{"compound": "interstitial H near the interface of Al2O3 on cation-terminated In0.5Ga0.5As(001)", "system": "0.4 Å into the amorphous Al2O3 from interface 1, the upper cation-terminated (001) face of In0.5Ga0.5As against Al2O3, bonded to 1 O at charge +1, bonded to 1 In at charge -1", "method": "HSE06", "remark": "one site in one model; shallow levels aren't counted", "defect charge q stable over the whole In0.5Ga0.5As bandgap [e]": 1}